DFT results

oxygen vacancy near the a-HfO2/a-Al2O3 interface (site in the amorphous Al2O3 film, 0.3 Å off interface 2, bonds to 1 aluminum and 2 hafnium) was studied in HSE (remark: one site in one model; this method missed its lab check), where its isotropic Hf-177 hyperfine coupling of the atom with the most spin (charge state +1) equals 126.5 MHz.